Rb6Cl5F [C2/m]; r2SCAN+rVV10; computed band-gap energy 5.48 eV
C14H8Mn2N2O10 [P21/c]; HSE06 hybrid DFT; computed band-gap energy 2.66 eV
Ca2AgSbS4 [Fmm2]; HSE06 hybrid DFT; computed band-gap energy 1.49 eV
Ca5AlTi3NbSi5O25 [P-1]; HSE06 hybrid DFT; computed band-gap energy 4.66 eV
Cu2Mn2O7 [C2/c]; r2SCAN+U; computed band-gap energy 1.02 eV
Rb4Sm3PuS8 [R-3m]; HSE06 hybrid DFT (remark: 4f levels left out); computed band-gap energy 2.37 eV
CsTlRuBr6 [P312]; HSE06 hybrid DFT; computed band-gap energy 1.30 eV
Ga2Sn2S5 [Pna21]; HSE06 hybrid DFT; computed band-gap energy 2.33 eV [measured: Ga2Sn2S5 (orthorhombic): band gap = 2.02 eV]
Sr6As3N [P21/c]; r2SCAN+rVV10; computed band-gap energy 1.06 eV
K5TcO4F2 [Amm2]; r2SCAN meta-GGA; computed band-gap energy 1.44 eV
Ni2RuPt [I-4m2]; HSE06 hybrid DFT; computed band-gap energy 0.00 eV
GdDyH2I4 [P-6m2]; HSE06 hybrid DFT (remark: 4f levels left out); computed band-gap energy 3.67 eV